With r²SCAN, we obtain for orthorhombic barium metaniobate [Amm2] a formation energy of -3.06 eV/atom.
With HSE06+D3, we obtain for cubic HgAgI [F$\bar{4}$3m] a formation energy of 0.02 eV/atom.
With PBE, we obtain for GaBN2 [Pna21] a formation energy of -0.63 eV/atom.
Calculations on LuCo2Be2 [I4/mmm] with PBE yield a formation energy of -0.23 eV/atom.
Calculations on tetragonal Pt$_2$GdSi$_2$ [P4/nmm] with r²SCAN yield a formation energy of -1.15 eV/atom.
Calculations on UHf2B6 [P6/mmm] with PBE yield a formation energy of -0.88 eV/atom.
With r²SCAN+U+rVV10, we obtain for TlFeCl3 [Cmmm] a formation energy of -1.20 eV/atom.
With r²SCAN+D4, we obtain for WOF4 [P-1] a formation energy of -2.71 eV/atom. In the lab, WOF4 (monoclinic, C2/m) shows a formation enthalpy of -1394.5 kJ/mol, or -2.4088 eV/atom (298 K).
Calculations on tetragonal Ga$_6$Ir$_7$Mn$_2$Li$_5$ [P$\bar{4}$m2] with PBE yield a formation energy of -0.41 eV/atom.
With r²SCAN, we obtain for tetragonal SnCo$_4$La$_2$Ge$_3$ [P4mm] a formation energy of -0.45 eV/atom.
Calculations on tetragonal Ni$_2$Nb [I4/mmm] with r²SCAN yield a formation energy of -0.23 eV/atom.
Calculations on RbLuHfO4 [C2/m] with r²SCAN yield a formation energy of -3.35 eV/atom.
Calculations on Ba3Ir2O9 [R-3m] with r²SCAN yield a formation energy of -1.90 eV/atom.
Calculations on orthorhombic potassium tin iodide [Pnma] with r²SCAN yield a formation energy of -1.00 eV/atom.
With r²SCAN, we obtain for InAl3Te6 [Cm] a formation energy of -0.51 eV/atom.
Calculations on monoclinic Mn$_3$Na$_2$O$_6$ [C2/m] with r²SCAN+U yield a formation energy of -1.96 eV/atom.